{"formula": "AcH2", "sg": "Fm-3m", "case": "(111) surface, 6.7 Å film", "xc": "r2SCAN", "film thickness measured between the outermost atomic centers [angstrom]": 5.140, "shortest interatomic distance [angstrom]": 2.457}
{"formula": "Rb4HCl3", "sg": "P4/mmm", "case": "(110) surface, 9.7 Å film", "xc": "PBEsol", "film thickness measured between the outermost atomic centers [angstrom]": 6.546, "shortest interatomic distance [angstrom]": 2.911}
{"formula": "LaH2F", "sg": "P6/mmm", "case": "(11-20) surface, 4.1 Å film", "xc": "PBEsol", "film thickness measured between the outermost atomic centers [angstrom]": 2.381, "shortest interatomic distance [angstrom]": 2.220}
{"formula": "(010)-oriented In5Sn surface", "sg": "C2/m", "case": "film thickness 6.8 Å", "xc": "PBEsol", "film thickness measured between the outermost atomic centers [angstrom]": 5.120, "shortest interatomic distance [angstrom]": 3.129}
{"formula": "HInO2", "sg": "Pmn21", "case": "(100) surface, 9.8 Å film", "xc": "LDA", "film thickness measured between the outermost atomic centers [angstrom]": 8.414}
{"formula": "K4PtNiH4", "sg": "P4/mmm", "case": "(110) surface, 8.5 Å film", "xc": "PBEsol", "film thickness measured between the outermost atomic centers [angstrom]": 5.747, "shortest interatomic distance [angstrom]": 1.564}
{"formula": "YSeH", "sg": "P-6m2", "case": "(11-20) surface, 9.5 Å film", "xc": "PBEsol", "film thickness measured between the outermost atomic centers [angstrom]": 7.902, "shortest interatomic distance [angstrom]": 2.043}
{"formula": "CsKH2F4", "sg": "I422", "case": "(100) surface, 11.9 Å film", "xc": "PBEsol", "film thickness measured between the outermost atomic centers [angstrom]": 10.67}
{"formula": "(100)-oriented ferroelectric orthorhombic ZrO2 surface", "case": "film thickness 10.5 Å", "xc": "PBEsol", "film thickness measured between the outermost atomic centers [angstrom]": 9.764}
{"formula": "(100)-oriented NaHS surface", "sg": "P2_1/m", "case": "film thickness 11.3 Å", "xc": "r2SCAN", "film thickness measured between the outermost atomic centers [angstrom]": 9.614, "shortest interatomic distance [angstrom]": 1.345}
{"formula": "(010)-oriented NaAgH2F4 surface", "sg": "C2/m", "case": "film thickness 8.8 Å", "xc": "PBEsol", "film thickness measured between the outermost atomic centers [angstrom]": 7.122, "shortest interatomic distance [angstrom]": 1.095}
{"formula": "(110)-oriented CoPtAuCu surface", "sg": "Pmm2", "case": "film thickness 8.9 Å", "xc": "PBE", "film thickness measured between the outermost atomic centers [angstrom]": 6.943}
{"formula": "(11-20)-oriented Li2HCl surface", "sg": "R-3m", "case": "film thickness 5.0 Å", "xc": "PBEsol", "film thickness measured between the outermost atomic centers [angstrom]": 3.720, "shortest interatomic distance [angstrom]": 2.024}
{"formula": "trigonal Te", "sg": "P3221", "case": "(10-11) surface, 8.4 Å film", "xc": "PBE", "film thickness measured between the outermost atomic centers [angstrom]": 6.793}
{"formula": "(11-20)-oriented SrGa2H2 surface", "sg": "P-3m1", "case": "film thickness 8.9 Å", "xc": "PBE", "film thickness measured between the outermost atomic centers [angstrom]": 6.793, "shortest interatomic distance [angstrom]": 1.741}
{"formula": "(11-20)-oriented Cs3HBr2 surface", "sg": "P-6m2", "case": "film thickness 9.8 Å", "xc": "PBE", "film thickness measured between the outermost atomic centers [angstrom]": 7.532, "shortest interatomic distance [angstrom]": 3.032}
{"formula": "(001)-oriented α-MgH2 surface", "sg": "P4_2/mnm", "case": "film thickness 9.0 Å", "xc": "r2SCAN", "film thickness measured between the outermost atomic centers [angstrom]": 7.700, "shortest interatomic distance [angstrom]": 1.825}
{"formula": "(001)-oriented rocksalt NiH surface", "case": "film thickness 9.2 Å", "xc": "PBEsol", "film thickness measured between the outermost atomic centers [angstrom]": 7.701, "shortest interatomic distance [angstrom]": 1.753}
{"formula": "(010)-oriented AlH3 surface", "sg": "Pnnm", "case": "film thickness 7.3 Å", "xc": "PBEsol", "remark": "doubtful: the cells may differ in a second way, such as a distortion that only some of them made, so their differences needn't come from the stated change", "film thickness measured between the outermost atomic centers [angstrom]": 7.190}
{"formula": "(0001)-oriented phenacite-type Ge3N4 surface", "case": "film thickness 4.6 Å", "xc": "PBEsol", "film thickness measured between the outermost atomic centers [angstrom]": 3.846}
{"formula": "(0001)-oriented LiHg3 surface", "sg": "P6_3/mmc", "case": "film thickness 9.6 Å", "xc": "r2SCAN", "film thickness measured between the outermost atomic centers [angstrom]": 7.451}
{"formula": "(100)-oriented KH2N surface", "sg": "P4_2/ncm", "case": "film thickness 12.4 Å", "xc": "r2SCAN", "film thickness measured between the outermost atomic centers [angstrom]": 12.81, "shortest interatomic distance [angstrom]": 1.027}
{"formula": "(0001)-oriented hexagonal close-packed K surface", "case": "film thickness 15.6 Å", "xc": "PBE", "film thickness measured between the outermost atomic centers [angstrom]": 11.46}
{"formula": "(100)-oriented Ca3H2I4 surface", "sg": "I4/mmm", "case": "film thickness 8.9 Å", "xc": "r2SCAN", "film thickness measured between the outermost atomic centers [angstrom]": 9.447, "shortest interatomic distance [angstrom]": 2.152}